* LuInV2O8 [I-4]: DD-RSH-CAM computed minimum direct band gap 4.587 eV